First-principles data

[r²SCAN] Zr2Co2Ga3Al7 (space group Pmm2), (114) face, no spin: surface energy = 1.5 J m⁻²
[r²SCAN] CaYZn17 (space group R3m): ΔHf = -0.2 eV per atom
[r²SCAN+rVV10] BaSrC3 (space group Cm): ΔHf = -0.1 eV per atom
[r²SCAN] NbW2B (space group Pmmn), (001) face: work function Φ = 4.0 eV
[G₀W₀@r²SCAN] RbClO4 (space group P63mc): calculated fundamental band gap from G₀W₀ = 10.05 eV
[r²SCAN+rVV10] Li2Mg2Sb2H (space group P-42m), no spin: average volume per atom = 21 Å³/atom
[HSEsol] calcite-type AlBO3: calculated band gap Eg = 7.9 eV
[r²SCAN] Ti2NbN3 (space group P4/nmm): ΔHf = -1.7 eV per atom
[r²SCAN] Sc6Rh16Si7 (space group Fm-3m): bulk modulus K = 199 GPa
[HSE] ZnAlPSe (space group Pmn21): calculated band gap Eg = 3.1 eV
[r²SCAN] Ni3Sb2S2 (space group C2/m): ΔHf = -0.3 eV per atom
[r²SCAN] TlSc3O5 (space group Cmcm): mass density = 5.26 g/cc, energy relative to competing phases = 125 meV per atom, cohesive energy = 6.35 eV per atom
[HSE06, on the structure from r²SCAN+U+rVV10] CoAl2O4 spinel: ε_inf = 3.29
[DD-RSH-CAM with spin-orbit coupling] YSiTe3 (space group P-1): calculated excess of the smallest direct bandgap over the fundamental bandgap at the DD-RSH-CAM level = 0.55 eV
[r²SCAN] InSi23 (space group Pm-3n), (111) face (remark: on the Si side of (111), nearest to Si): dissociative adsorption barrier of gas-phase H2 (r2SCAN) = 0 eV, r2SCAN transition-state energy for H2 dissociation = 0.00 eV
[r²SCAN+rVV10] ScTiSb (space group P63/mmc): mass density = 5.85 g/cc, energy relative to competing phases = 239 meV per atom, cohesive energy = 4.57 eV per atom, Fermi-level density of states = 0.62 per eV per atom
[HSE] La4Pd2ThTe8 (space group C2): calculated smallest direct gap = 1.16 eV
[r²SCAN+D4] Sc4Hf3S12 (space group C2/m): bulk modulus K = 39 GPa
[r²SCAN] LaTa2Ru3 (space group P6/mmm): mass density = 11.57 g/cc, energy relative to competing phases = 110 meV per atom, cohesive energy = 6.74 eV per atom, Fermi-level density of states = 0.29 per eV per atom
[r²SCAN] BaSi (space group Cmcm), (010) face (remark: on (010), nearest to Ba and Si): dissociative adsorption barrier of gas-phase NH3 (r2SCAN) = 0.21 eV, DFT-r2SCAN reaction barrier for NH3 dissociation from the adsorbed molecular precursor = 0.72 eV, r2SCAN transition-state energy for NH3 dissociation = 0.21 eV, E_ads(dissociated NH3, adjacent fragments, r2SCAN) = -0.87 eV
[r²SCAN] Pb2O3 (space group P21/c): ΔHf = -1.1 eV per atom [experiment: formation enthalpy = -491.7 kJ/mol (298 K)]
[HSE] SrPrInS4 (space group Pnma) (remark: 4f levels left out): calculated smallest direct gap = 2.71 eV, calculated Eg^SOC = 2.66 eV
[GGA-PBEsol] Zr21Si6C6N22 (space group P-3m1), compare: mixture: volume calculated with the PBEsol functional = 11.48 Å³/atom, PBEsol formation energy = -1.537 eV per atom
[HSE] Ru2O5 (space group P42/mnm): calculated smallest direct gap = 1.48 eV
[r²SCAN+rVV10] Li2ZnSe2 (space group Pmm2): mass density = 4.04 g/cc, energy relative to competing phases = 37 meV per atom, cohesive energy = 3.21 eV per atom
[r²SCAN] YScBe7 (space group R-3m): average volume per atom = 12 Å³/atom
[r²SCAN+U, scaled to measurement] SrCa(SO4)2 (space group P-1): Mn²⁺ luminescence energy from r2SCAN+U = 2.51 eV
[r²SCAN] AgScBr4 (space group Cmmm), (111) surface: surface energy = 0.2 J m⁻²
[r²SCAN] Sc6Os6AuGa16 (space group Fm-3m): total magnetic moment per atom = 0.0 μ_B/atom
[HSE] γ-Fe2SiO4 (space group Fd-3m): ΔHf = -2.1 eV per atom [experiment: formation enthalpy = -350 kcal/mol, or -2.17 eV/atom (spinel, 298 K)]
[r²SCAN] AlIr2O6 (space group Pbcn): total magnetic moment per atom = 0.1 μ_B/atom
[r²SCAN+U+rVV10] CrSiF6 (space group P-1): bulk modulus K = 39 GPa